At the HSE06 level, the Si-vacancy pair (SiAl–VN) in wurtzite aluminum nitride (charge +1, spin 1/2, about Cs symmetry, nucleus: N with 4 Al at 1.88 to 1.90 Å, 4.88 Å from the atom with the most spin, mean of 2 alike) shows a nitrogen-14 hyperfine interaction tensor eigenvalue closest to zero of 11.7 MHz, a nitrogen-14 hyperfine interaction tensor eigenvalue with the middle absolute value of 11.8 MHz, a principal ¹⁴N hyperfine coupling constant of largest magnitude of 17.5 MHz and a core spin-polarisation contribution to the ¹⁴N Fermi contact term of -1.63 MHz.